Within r2SCAN, Ni2Co (Immm) is found to have a volume of 11 Å³/atom. Within r2SCAN, Er5O10Se2Cl3 (C2/m) is found to have a volume of 16 Å³/atom. CrNaBr4 (C2/m) was studied in r2SCAN+U+rVV10, where its volume equals 27 Å³/atom. Within r2SCAN+rVV10, Cr2Rb2GeSe6 (C2/m) is found to have a volume of 26 Å³/atom.